Simulation summary

Q: What does r2SCAN meta-GGA give for a neutral Sb interstitial in In3As2Sb (P-3m1) (24-atom cell, from the pure elements) (remark: doubtful: it includes the strain energy of another functional's geometry)?
A: The formation energy E_f is 2.00 eV.

Task: estimate the r²SCAN+SOC result for the Ti_{Al} (q = 0) defect (next to 8 Al and 4 Mo) in Ti₂MoAl₅ intermetallic (P4/mmm) (32-atom supercell, elemental reference states).
Answer: formation energy E_f -0.49 eV